Computed values

| formula | case | theory | remark | mean distance from H to 2 Cu neighbours (for the defect's H) [Å] | net spin moment [μB] |
|---|---|---|---|---|---|
| cuprite Cu2O | H_i–Cl_O pair, charge 0, C1 symmetry | DFT-r2SCAN | the structure may be metastable in r2SCAN; may depend on the cell's size and k-points | 1.573 | 0 |